DFT results

| formula | symmetry | method | computed smallest vertical QP gap minus fundamental QP gap (G₀W₀ without e–h interaction) [eV] |
|---|---|---|---|
| tetragonal scheelite bismuth vanadate | - | G0W0 from r²SCAN | 0.06 |
| CdAg₂SiTeS₃ | Cm, no. 8 | G0W0 from r²SCAN | 0.19 |
| Al₆In₈Ba₃Si₆O₃₅F₂ | C2, no. 5 | G0W0 from r²SCAN | 0.00 |
| AlBi₂YSr₄O₁₂ | P-1, no. 2 | G0W0 from r²SCAN | 0.11 |
| ThAl₂CaO₆ | Pmma, no. 51 | G0W0 from r²SCAN | 0.02 |
| Sn₃GeO₈ | Immm, no. 71 | G0W0 from r²SCAN | 0.00 |
| AlCsTe₂ | C2/c, no. 15 | G0W0 from r²SCAN | 0.29 |
| rutile SnO2 | P42/mnm | G0W0 from r²SCAN | 0.00 |